{"compound": "cubic Cd6Mg24CuTlS32", "space_group": "P-43m", "system": "(221)-oriented surface", "method": "r2SCAN", "remark": "may be polar", "surface energy γ [J m⁻²]": 0.82}
{"compound": "wurtzite aluminium antimonide", "system": "(11-20)-oriented surface", "method": "r2SCAN+rVV10", "surface energy γ [J m⁻²]": 0.69}
{"compound": "orthorhombic ZnMgSiO4", "space_group": "Pnma", "system": "(201)-oriented surface", "method": "r2SCAN", "surface energy γ [J m⁻²]": 1.28}
{"compound": "monoclinic Bi8Pb4Ni4Rb", "space_group": "P2_1", "system": "(210)-oriented surface, no spin", "method": "r2SCAN", "surface energy γ [J m⁻²]": 0.11}
{"compound": "monoclinic Ga4Cu2O7", "space_group": "C2/m", "system": "(100)-oriented surface", "method": "r2SCAN+U+rVV10", "surface energy γ [J m⁻²]": 0.87}
{"compound": "orthorhombic Hg9Au2PtPd6", "space_group": "Cmmm", "system": "(110)-oriented surface", "method": "r2SCAN", "surface energy γ [J m⁻²]": 0.76}
{"compound": "Cu2ZnSiS4", "space_group": "C2/m", "system": "(101) surface", "method": "r2SCAN+rVV10", "remark": "perhaps lowered by a distortion", "surface energy γ [J m⁻²]": 0.28}
{"compound": "hexagonal thallous oxide", "space_group": "P6_3/mmc", "system": "(10-12)-oriented surface", "method": "r2SCAN+rVV10", "surface energy γ [J m⁻²]": 0.43}
{"compound": "cubic ordered Ta0.75Nb0.25", "space_group": "Fm-3m", "system": "(111)-oriented surface", "method": "r2SCAN+rVV10", "surface energy γ [J m⁻²]": 3.11}
{"compound": "rhombohedral AlCu2Sr", "space_group": "R-3m", "system": "(10-17)-oriented surface", "method": "r2SCAN", "surface energy γ [J m⁻²]": 1.02}
{"compound": "NaGaSe2", "space_group": "Pna21", "system": "(100) surface", "method": "r2SCAN+rVV10", "surface energy γ [J m⁻²]": 0.43}
{"compound": "cubic Al2PtNi", "space_group": "Fm-3m", "system": "(331)-oriented surface, no spin", "method": "r2SCAN", "surface energy γ [J m⁻²]": 1.53}
{"compound": "triclinic Cd2PmF7", "space_group": "P-1", "system": "(01-10)-oriented surface", "method": "r2SCAN+rVV10", "surface energy γ [J m⁻²]": 0.83}
{"compound": "chalcopyrite copper gallium selenide", "system": "(110)-oriented surface", "method": "r2SCAN+rVV10", "surface energy γ [J m⁻²]": 0.56}
{"compound": "tetragonal AgNb", "space_group": "P4/nmm", "system": "(110)-oriented surface", "method": "r2SCAN", "surface energy γ [J m⁻²]": 1.73}
{"compound": "Ti6Ta3Au4C6", "space_group": "R3m", "system": "(0001) surface", "method": "r2SCAN", "surface energy γ [J m⁻²]": 0.90}
{"compound": "tetragonal Hf2Sb", "space_group": "I4/mmm", "system": "(001)-oriented surface", "method": "PBEsol", "surface energy γ [J m⁻²]": 1.24}
{"compound": "tetragonal CoFe3", "space_group": "P4/mmm", "system": "(211)-oriented surface", "method": "r2SCAN", "surface energy γ [J m⁻²]": 2.83}
{"compound": "monoclinic VSc7O12", "space_group": "C2/c", "system": "(111)-oriented surface", "method": "r2SCAN", "surface energy γ [J m⁻²]": 1.13}
{"compound": "TiRu4Si5", "space_group": "P4/mmm", "system": "(001) surface", "method": "r2SCAN", "surface energy γ [J m⁻²]": 2.33}
{"compound": "hexagonal Al9Ir2La", "space_group": "P6/mmm", "system": "(10-11)-oriented surface", "method": "r2SCAN", "surface energy γ [J m⁻²]": 1.17}
{"compound": "orthorhombic Zn2PtTa4", "space_group": "Cmmm", "system": "(131)-oriented surface", "method": "r2SCAN", "surface energy γ [J m⁻²]": 2.47}
{"compound": "Fe3Co2B3", "space_group": "I-42m", "system": "(310) surface", "method": "r2SCAN", "surface energy γ [J m⁻²]": 2.60}
{"compound": "body-centered cubic silver(I) phosphate", "system": "(100)-oriented surface", "method": "r2SCAN", "surface energy γ [J m⁻²]": 0.52}